Simulation summary

a-InGaZnO (In:Ga:Zn = 5:1:6), Zn atom (bonded to 5 O; 3.96 Å from the defect) at an O vacancy (charge 0; the missing O was bonded to 4 Zn; nearest metals Zn at 1.6 Å, Zn at 1.6 Å, Zn at 1.7 Å, Zn at 2.1 Å and Ga at 3.5 Å) by r2SCAN (remark: such values missed their lab check; a learned potential made the glass) → quadrupole coupling C_Q of ⁶⁷Zn 19.1 MHz, field-gradient asymmetry η 0.80
Ni(CH3N(CH3)CH2CHN(CH3)CH3)Cl2 adsorbed on Ni/Si-terminated NiSi(010) (axes b < a < c) by rev-vdW-DF2 (remark: some starts fell apart, so it may be short-lived) → shortest bond from adsorbate Ni to surface Si 2.33 Å, shortest bond from adsorbate Ni to surface Ni 2.38 Å, shortest bond from adsorbate C to surface Si 1.96 Å, shortest bond from adsorbate N to surface Si 2.08 Å, shortest bond from adsorbate Cl to surface Si 2.23 Å, Ni-N bond length within the adsorbate 2.21 Å
manganese-doped In$_{2}$O$_{3}$ (Ia-3) containing 9.5×10²⁰ cm⁻³ of substitutional Mn_In (3.12% of that sublattice), periodic array of neutral dopants, site beside 6 O, at the undoped r2SCAN lattice, site symmetry 2, no spin-orbit coupling by HSE06 on r²SCAN geometries (remark: not checked against measurements; another form is close in energy, and other methods may prefer it) → share of the conduction band edge on Mn 0.7 %, spin splitting of the conduction band edge (minority minus majority) 0.008 eV
monoclinic ZnGaInO$_{4}$ [No. 10], Sn–vacancy complex (Sn$_\text{Ga}$–V$_\text{In}$), with its cations ordered, on the In site with 6 O neighbours at a mean 2.19 Å, net spin 2 μB at charge +2 and 1 μB at charge +1 by HSE06 (remark: the same atoms are lower as another defect) → transition level above valence band (+2/+1) 0.61 eV, transition level below conduction band (+2/+1) 2.41 eV